DFT results

## AlSb [F-43m, No. 216], intrinsic SF on (111), n-type, carrier concentration 2×10²⁰ cm⁻³
r²SCAN results
expansion normal to the fault: 0.027 Å